otherwise H-covered Si(001)-2×1 with unrebonded SB steps, reaction SiH2Cl2(g) → SiHCl2* + H* (dissociative adsorption) at two neighbouring atoms of a step's edge (bare Si and bare Si), 4.73 nm² cell
functional: r²SCAN+rVV10
Si-Si distance at the transition state (a bond that the reaction forms): 3.35 Å
H-Si distance at the transition state (a bond that the reaction forms): 1.82 Å
Si-H distance at the transition state (a bond that the reaction breaks): 1.58 Å
lower bound on the transition state's imaginary frequency: 47 cm-1